Computed values

## unsupported 8-cation-layer ZrO2 (-101) slab cleaved from the monoclinic P21/c phase, 3 NH3 adsorbed on each surface per 35 Å² cell
r²SCAN+rVV10 results
remark: not checked against measurements; some molecules are loosely bound and turn easily; sensitive to the arrangement of H; the k-mesh can miss a band edge
ionisation energy (face with the higher vacuum level): 4.72 eV
ionisation energy (face with the lower vacuum level): 4.24 eV

## free-standing Hf0.5Zr0.5O2 slab (parent phase: polar orthorhombic Pca21, orientation: (101), cation layers: 8), polar axis c, Hf and Zr in alternate planes, with 1 × (O replaced by N on the positive face and H⁺ added on the negative face) per 37 Å² cell
HSE06 on r²SCAN+rVV10 geometries results
remark: not checked against measurements; sensitive to the arrangement of H; the k-mesh can miss a band edge
ionisation energy (polarization's positive face): 6.71 eV
ionisation energy (polarization's negative face): 6.24 eV
electron affinity (polarization's positive face): 1.84 eV
electron affinity (polarization's negative face): 1.38 eV
calculated band gap (counting any surface states): 4.86 eV

## slab model of the tetragonal HfO2 (001) surface (P42/nmc, free-standing, 6 cation layers), Miller indices referred to a 3.6 × 3.6 × 5.2 Å cell, under +3% biaxial strain, clean surfaces, symmetry-constrained
r²SCAN+rVV10 results
remark: not checked against measurements; keeps its phase only while its symmetry is held; the k-mesh can miss a band edge
ionisation energy (mean of both faces): 7.29 eV
electron affinity (mean of both faces): 3.34 eV
calculated band gap (counting any surface states): 3.95 eV

## a free-standing (010) film of 7 cation layers cut from β (C2/m) Ga2O3, indexed on a 12.2 × 3.0 × 5.8 Å cell, bare
one-shot HSE06 on r²SCAN+rVV10 orbitals and geometries results
remark: this method missed its lab check; it may have no barrier to the lower form; only metastable; the k-mesh can miss a band edge
ionisation energy (from the bulk band edge, face with the higher vacuum level): 8.55 eV
ionisation energy (from the bulk band edge, face with the lower vacuum level): 8.36 eV

## freestanding Al2O3 thin film with (010) surfaces and 10 cation layers derived from the bulk θ structure (C2/m), indices in the a, b, c = 11.8, 2.9, 5.6 Å setting, adsorbate-free
one-shot HSE06 on r²SCAN+rVV10 orbitals and geometries results
remark: not checked against measurements; the k-mesh can miss a band edge
ionisation energy (mean of both faces): 7.50 eV
electron affinity (mean of both faces): 2.97 eV
calculated band gap (counting any surface states): 4.53 eV